{"compound": "the reaction Ti(CH3)CpCl2* → TiCpCl2* + CH3* on Al-terminated Al3Ti(110)", "method": "harmonic transition-state theory on r2SCAN+rVV10//rev-vdW-DF2", "remark": "the same calculation in rev-vdW-DF2 missed its lab check on barriers; may include the slab's own magnetism", "log10 of the forward rate constant in s⁻¹ (200 °C)": 8.2, "log10 of the forward rate constant in s⁻¹ (300 °C)": 9.3, "log10 of the forward rate constant in s⁻¹ (400 °C)": 10.0, "log10 of the backward rate constant in s⁻¹ (300 °C, per site at unit coverages)": 1.0}
{"compound": "reaction Ir(C2H4)2(acac)* → Ir(C2H4)2* + acac* on Ir(211) precovered with 7.7 CO per nm²", "system": "1.82 nm² cell, acac: acetylacetonate", "method": "harmonic transition-state theory on RPBE//rev-vdW-DF2", "remark": "the barrier may be too high, as the path starts above the reactants' lowest state; DFT didn't follow the whole path; may be too fast, as any rise to the separated fragments isn't counted; the reactant is unbound in this method, so this means little", "log10 of the forward rate constant in s⁻¹ (200 °C)": 4.0, "log10 of the forward rate constant in s⁻¹ (300 °C)": 5.6, "log10 of the forward rate constant in s⁻¹ (400 °C)": 6.7}
{"compound": "Rh(CH2CHCH2)(CO)2(a) → Rh(CH2CHCH2)(CO)(a) + CO(a) on Rh(111) precovered with 6.0 × 10¹⁴ NH/cm²", "system": "lateral cell area: 1.01 nm²", "method": "harmonic transition-state theory on r2SCAN+rVV10//rev-vdW-DF2", "remark": "the same calculation in rev-vdW-DF2 missed its lab check on clean surfaces' barriers; the layer rearranges into a higher form than its reference, and a lower one may exist; the slab's lower magnetic state isn't used; may be too fast, as any rise to the separated fragments isn't counted", "log10 of the forward rate constant in s⁻¹ (200 °C)": 12.0, "log10 of the forward rate constant in s⁻¹ (300 °C)": 12.2, "log10 of the forward rate constant in s⁻¹ (400 °C)": 12.3, "log10 of the reaction probability per collision from the gas (300 °C, if the layer doesn't block it)": 0.0}
{"compound": "the reaction Ru(PF3)* → Ru* + PF3* on Ru(0001) precovered with 5.9 CO per nm²", "system": "1.02 nm² cell", "method": "harmonic transition-state theory on r2SCAN+rVV10//rev-vdW-DF2", "remark": "the same calculation in rev-vdW-DF2 missed its lab check on clean surfaces' barriers; a bond is so stretched that an adsorbate may be little more than its pieces; a ligand is bound by another atom than usual", "log10 of the forward rate constant in s⁻¹ (200 °C)": 9.5, "log10 of the forward rate constant in s⁻¹ (300 °C)": 9.9, "log10 of the forward rate constant in s⁻¹ (400 °C)": 10.3}
{"compound": "surface reaction Mo(NH3)P(PF3)3(ads) → Mo(NH3)P(PF3)2(ads) + PF3(ads) on Mo/N-terminated β-Mo2N(001)", "method": "harmonic transition-state theory on rev-vdW-DF2", "remark": "this method missed its lab check on barriers", "log10 of the forward rate constant in s⁻¹ (200 °C)": 4.6, "log10 of the forward rate constant in s⁻¹ (300 °C)": 6.3, "log10 of the forward rate constant in s⁻¹ (400 °C)": 7.5, "log10 of the backward rate constant in s⁻¹ (300 °C, per site at unit coverages)": -3.5}
{"compound": "the reaction Al(C2H5)2(Cp)* → Al(C2H5)2* + (Cp)* on Al/Ru-terminated RuAl(110)", "method": "harmonic transition-state theory on optB88-vdW//rev-vdW-DF2", "remark": "the same calculation in rev-vdW-DF2 missed its lab check on barriers; an adsorbate's ring lies on the surface, and has nearly left its metal", "log10 of the forward rate constant in s⁻¹ (200 °C)": 11.3, "log10 of the forward rate constant in s⁻¹ (300 °C)": 11.8, "log10 of the forward rate constant in s⁻¹ (400 °C)": 12.1}
{"compound": "reaction Al(CH3)* + H* → Al* + CH4* on Al/Cu-terminated η2-CuAl(001) (axes b < c < a)", "method": "harmonic transition-state theory on RPBE//rev-vdW-DF2", "remark": "a lower minimum lies just before the saddle", "log10 of the forward rate constant in s⁻¹ (200 °C, per site at unit coverages)": -2.5, "log10 of the forward rate constant in s⁻¹ (300 °C, per site at unit coverages)": 0.1, "log10 of the forward rate constant in s⁻¹ (400 °C, per site at unit coverages)": 2.0}
{"compound": "the reaction Ni(tmeda)Cl2* → NiCl2* + tmeda* on Al-terminated NiAl(100)", "system": "tmeda: tetramethylethylenediamine", "method": "harmonic transition-state theory on rev-vdW-DF2", "remark": "this method missed its lab check on barriers; the barrier may be far too high, as the path may not begin at the reactant's lowest pose; it probably has a faster way to split; only an estimate, as no saddle converged", "log10 of the forward rate constant in s⁻¹ (200 °C)": 3.3, "log10 of the forward rate constant in s⁻¹ (300 °C)": 5.3, "log10 of the forward rate constant in s⁻¹ (400 °C)": 6.7, "log10 of the backward rate constant in s⁻¹ (300 °C, per site at unit coverages)": 5.3, "log10 of the reaction probability per collision from the gas (300 °C)": 0.0}
{"compound": "MoF6* + Si* → MoF5* + SiF* on Mo(111)", "method": "harmonic transition-state theory on optB88-vdW//rev-vdW-DF2", "remark": "the same calculation in rev-vdW-DF2 missed its lab check on barriers; the path may rise further; only an estimate, as no saddle converged", "log10 of the forward rate constant in s⁻¹ (200 °C, per site at unit coverages)": 8.1, "log10 of the forward rate constant in s⁻¹ (300 °C, per site at unit coverages)": 8.7, "log10 of the forward rate constant in s⁻¹ (400 °C, per site at unit coverages)": 9.1, "log10 of the backward rate constant in s⁻¹ (300 °C, per site at unit coverages)": -4.4}
{"compound": "the reaction SiH4* → SiH3* + H* on Si-terminated NbSi2(10-12) precovered with 16.3 F per nm²", "system": "1.53 nm² cell", "method": "harmonic transition-state theory on rev-vdW-DF2", "remark": "this method missed its lab check on clean surfaces' barriers; the surface itself rearranges; it may split as it lands; the layer has a lower arrangement that the search missed; the layer rearranges into a higher form than its reference, and a lower one may exist; may include a further rebuilding of the surface", "log10 of the forward rate constant in s⁻¹ (200 °C)": -5.4, "log10 of the forward rate constant in s⁻¹ (300 °C)": -2.6, "log10 of the forward rate constant in s⁻¹ (400 °C)": -0.6}
{"compound": "CH3N(CH3)CH2CH2NCH3(ads) → CH3N(CH3)CH2CH2NCH2(ads) + H(ads) on Al-terminated Ni2Al3(10-11)", "method": "harmonic transition-state theory on optB88-vdW//rev-vdW-DF2", "remark": "the same calculation in rev-vdW-DF2 missed its lab check on barriers; the barrier may be too low, as DFT didn't follow the whole path", "log10 of the forward rate constant in s⁻¹ (200 °C)": 3.3, "log10 of the forward rate constant in s⁻¹ (300 °C)": 5.0, "log10 of the forward rate constant in s⁻¹ (400 °C)": 6.2, "log10 of the backward rate constant in s⁻¹ (300 °C, per site at unit coverages)": 1.7}
{"compound": "reaction Ni(CH3N(CH3)CH2C(CH3)O)(dmap)* → Ni(dmap)* + CH3N(CH3)CH2C(CH3)O* on Ni/Si-terminated NiSi(010) (axes b < a < c)", "system": "dmap: 1-dimethylamino-2-propoxide", "method": "harmonic transition-state theory on optB88-vdW//rev-vdW-DF2", "remark": "the same calculation in rev-vdW-DF2 missed its lab check on barriers; the saddle has no imaginary mode on a rigid slab; the surface itself rearranges; an earlier saddle may be higher", "log10 of the forward rate constant in s⁻¹ (200 °C)": 8.8, "log10 of the forward rate constant in s⁻¹ (300 °C)": 9.7, "log10 of the forward rate constant in s⁻¹ (400 °C)": 10.3, "log10 of the backward rate constant in s⁻¹ (300 °C, per site at unit coverages)": -7.8}
{"compound": "MoCl5(ads) → MoCl4(ads) + Cl(ads) on Mo3Si(110) (Si termination, H precoverage 14.8 nm⁻²)", "system": "lateral cell area: 1.35 nm²", "method": "harmonic transition-state theory on r2SCAN+rVV10//rev-vdW-DF2", "remark": "the same calculation in rev-vdW-DF2 missed its lab check on clean surfaces' barriers; the layer rearranges into a higher form than its reference, and a lower one may exist; a lower path, on which other bonds change too, may exist; may be too fast, as any rise to the separated fragments isn't counted", "log10 of the forward rate constant in s⁻¹ (200 °C)": 10.3, "log10 of the forward rate constant in s⁻¹ (300 °C)": 10.7, "log10 of the forward rate constant in s⁻¹ (400 °C)": 11.0}
{"compound": "reaction Hf(MeCp)2(NH3)* → Hf(MeCp)2* + NH3* on Hf/N-terminated HfN(100)", "method": "harmonic transition-state theory on optB88-vdW//rev-vdW-DF2", "remark": "the same calculation in rev-vdW-DF2 missed its lab check on barriers; no saddle, as the path falls straight to the products", "log10 of the forward rate constant in s⁻¹ (200 °C)": 11.6, "log10 of the forward rate constant in s⁻¹ (300 °C)": 11.9, "log10 of the forward rate constant in s⁻¹ (400 °C)": 12.1, "log10 of the backward rate constant in s⁻¹ (300 °C, per site at unit coverages)": 1.2}
{"compound": "SiCl2CH3(ads) → SiClCH3(ads) + Cl(ads) on Si-terminated Mo5Si3(110)", "method": "harmonic transition-state theory on RPBE//rev-vdW-DF2", "log10 of the forward rate constant in s⁻¹ (200 °C)": 11.2, "log10 of the forward rate constant in s⁻¹ (300 °C)": 11.5, "log10 of the forward rate constant in s⁻¹ (400 °C)": 11.7, "log10 of the backward rate constant in s⁻¹ (300 °C, per site at unit coverages)": 4.5}
{"compound": "reaction (Cp)* → cyclo[CCHCHCHCH]* + H* on Al/Cu-terminated θ-CuAl2(101)", "method": "harmonic transition-state theory on r2SCAN+rVV10//rev-vdW-DF2", "remark": "the same calculation in rev-vdW-DF2 missed its lab check on barriers", "log10 of the forward rate constant in s⁻¹ (200 °C)": -1.3, "log10 of the forward rate constant in s⁻¹ (300 °C)": 1.2, "log10 of the forward rate constant in s⁻¹ (400 °C)": 3.0, "log10 of the backward rate constant in s⁻¹ (300 °C, per site at unit coverages)": 3.3}